## (101) surface of α-cristobalite SiO2 bearing 2.4 trimethylsiloxy and 2.4 OH groups per square nanometer, N atom (in C4H12N2Sn, which has no bond to the surface; bonded to 2 C and Sn; one of 2 alike) of reacted Sn(NMe2)4 (split into C4H12N2Sn (with no bond to the surface), C2H6N (on Si) and C3H9N (with CH3 from the slab, with no bond to the surface)), surface concentration Γ = 0.61 nm⁻²
HSE06 ΔSCF on r2SCAN+rVV10 geometries results
remark: its lab check passed, but had no case like this; one of several forms of this termination; other products may be lower
N 1s BE (vs. E_vac of the adsorbate-free surface, one-point calibration to experiment): 401.89 eV